## SnSi2Ge3 in #44, +0.5% uniaxial strain along [001]
DFT (r2SCAN) results
remark: without LO-TO splitting
highest Γ-point phonon frequency: 404 cm^-1

## PdNi intermetallic in #59
SevenNet-l3i5 (machine-learned potential) results
remark: without LO-TO splitting
highest Γ-point phonon frequency: 257 cm^-1

## TiMoRe2 in Fm-3m, -3% biaxial strain in the (110) plane
PET-OMat-S (machine-learned potential) results
remark: without LO-TO splitting
highest Γ-point phonon frequency: 309 cm^-1

## Mg6S3Se2Te in #156
PET-MAD-S 1.6 (machine-learned potential) results
remark: without LO-TO splitting
highest Γ-point phonon frequency: 396 cm^-1

## zinc-blende germanium carbide, +3.6% uniaxial strain along [111]
PBE+D3(BJ) results
remark: without LO-TO splitting
highest Γ-point phonon frequency: 652 cm^-1

## zirconium tetrachloride in #13, +2.4% biaxial strain in the (010) plane, other dimensions held
PBE+D3(BJ) results
remark: without LO-TO splitting
highest Γ-point phonon frequency: 393 cm^-1

## Cs2Mn3N2Se in #191
MACE-MPA-0 (machine-learned potential) results
remark: not the ground state; without LO-TO splitting
highest Γ-point phonon frequency: 852 cm^-1

## MgCd2ZnO4 in Pm
MACE-MPA-0 (machine-learned potential) results
remark: without LO-TO splitting
highest Γ-point phonon frequency: 500 cm^-1